DFT results

1. CH4N2S (space group P21/c), at 8 GPa: r2SCAN+D3(BJ) (remark: doubtful: two programs disagree under rVV10) computed band gap 3.69 eV
2. KTaO<sub>2</sub> (space group P6<sub>3</sub>/mmc): MACE-MPA-0 (machine-learned potential) volume 12.9 Å³ per atom
3. BaLaNO (space group Pca2<sub>1</sub>): DFT (PBEsol) formation energy -1.95 eV per atom
4. Mo<sub>3</sub>S<sub>4</sub>Se<sub>2</sub> (space group Cm), (001)-plane biaxial strain: +1.5%: GFN1-xTB (tight binding) (remark: doubtful: it relaxed to a cell whose proportions differ from the given one's by over 8%) computed band gap 0.98 eV